Computed values

MnCl2(10-14), reaction Mn* + 2 Cl* + CH3SH(g) → Mn vacancy + MnCl(SCH3)(g) + HCl(g) at a top Mn atom (originally bonded to 5 Cl), 1.58 nm² cell
functional: HSE06-D3(BJ)//r2SCAN+rVV10
remark: r2SCAN+rVV10 missed its lab check on which materials etch
energy change of the overall reaction per etched atom: 3.73 eV

unfunctionalized hexagonal La2O3(0001), reaction La* + 3 HCl(g) + NH3(g) → La vacancy holding 3 H + LaCl3(NH3)(g) at a top La atom (originally bonded to 6 O), 1.20 nm² cell
functional: RPBE//r2SCAN+rVV10
remark: not checked against measurements; the last uptake includes an O atom's return to its site
energy change of the overall reaction per etched atom: -2.67 eV

solid Cu2O in Pn-3m, etch reaction 1/2 Cu2O(s) + HCl(g) + pyridine(g) → CuCl(py)(g) + 0.5 H2O(g) (py = pyridine)
functional: rev-vdW-DF2//r2SCAN+rVV10
remark: only r2SCAN+rVV10 has a lab check's verdict
energy change of the overall reaction per etched atom: -0.53 eV

ZnF2(110) with one added ZnF2 unit, reaction Zn* + 2 F* + 2 CH3OH(g) → Zn(OCH3)2(g) + 2 HF(g) at the added Zn atom (originally bonded to 5 F), 1.65 nm² cell
functional: RPBE//r2SCAN+rVV10
remark: r2SCAN+rVV10 missed its lab check on which materials etch
energy change of the overall reaction per etched atom: 1.55 eV

F-terminated m-ZrO2(-111) (18.0 F nm⁻²), reaction Zr* + 4 F* + 3 Hdmae(g) → Zr vacancy + ZrF(dmae)3(g) + 3 HF(g) (dmae = 2-dimethylaminoethoxide) at a top Zr atom (originally bonded to 6 F; already out on the surface, 6.4 Å from its lattice site), in a rebuilt form of the surface, 1.33 nm² cell
functional: HSE06-D3(BJ)//r2SCAN+rVV10
remark: r2SCAN+rVV10 missed its lab check on which materials etch; the surface has many rebuilt forms, and lower ones may exist; the surface is metastable, as it has a lower form
energy change of the overall reaction per etched atom: 2.64 eV

solid ZnCl2 in Pna21, etch reaction ZnCl2(s) + PEt3(g) → ZnCl2(PEt3)(g)
functional: rev-vdW-DF2//r2SCAN+rVV10
remark: only r2SCAN+rVV10 has a lab check's verdict
energy change of the overall reaction per etched atom: 0.21 eV

bulk LaCl3 in P63/m, etch reaction LaCl3(s) + 3 NH3(g) → La(NH2)3(g) + 3 HCl(g)
functional: ωB97M-V//r2SCAN+rVV10
remark: only r2SCAN+rVV10 has a lab check's verdict
energy change of the overall reaction per etched atom: 8.31 eV

bare NiO(100), reaction Ni* + 2 HCl(g) + 2 NH3(g) → Ni vacancy holding 2 H + NiCl2(NH3)2(g) at a top Ni atom (originally bonded to 5 O), 1.38 nm² cell
functional: ωB97M-V//r2SCAN+rVV10
remark: not checked against measurements; another spin state is close in energy
energy change of the overall reaction per etched atom: -1.46 eV